| Formula | System | Functional | Remark | Transition-state energy relative to the isolated neutral passivated site and gas-phase H$_{2}$O [eV] |
|---|---|---|---|---|
| Si(001) surface covered with SiO$_{2}$ | Si dangling bond (backed by three Si, a centre of the Pb family) near the interface, 0.9 Å into the Si from interface 1, total charge 0, reaction: Si-F + H2O → Si-OH + HF | RPBE | one path at one site in one model; not checked against measurements | 1.69 |
| Si dangling bond with two Si and one O back bonds near the Si(001)/HfO$_{2}$ interface | 0.4 Å into the Si from interface 1, the upper (001) face of Si against HfO2, total charge 0, reaction: Si-F + H2O → Si-OH + HF | HISS | one path at one site in one model; an end point may not be fully relaxed; more than one step, with one saddle converged; not checked against measurements | 0.82 |